Calculated properties

HSE06 ΔSCF on r2SCAN+rVV10 geometries gives a C atom (in C7H12HfNO; bonded to H, 2 C and Hf; one of 5 alike) of the adsorbed product of the step O-Hf(C5H5)(NMe2)2* + H2O → O-Hf(C5H5)(NMe2)(OH)* + HNMe2 (earlier: HfCp(NMe2)3 binds at O-H and loses NMe2 as HNMe2) on amorphous HfO2 with a surface OH density of 6.7 nm⁻² (surface concentration Γ = 0.84 nm⁻²) (remark: its lab check passed, but had no case like this; one small patch, and a learned potential made the glass; the product may have lower forms) a core-level C 1s binding energy (from the vacuum level of the adsorbate-free surface, calibrated to one measured line) of 289.40 eV.
rev-vdW-DF2 predicts that the band of the Si-O stretch of OH bonded to Hf and Si (one mode per cell) at the reacting site before the step O-HfCl3* + H2Se → O-HfCl2(SeH)* + HCl (earlier: HfCl4 binds at O-H and loses Cl as HCl) on α-cristobalite SiO2(101) slab bearing 4.9 single silanols (≡Si-OH) per square nanometer of surface (cell area 1.6 nm²) (remark: such values missed their lab check in r2SCAN+rVV10; less sure, as it couples to atoms that were held) has a harmonic wavenumber of 800 cm-1.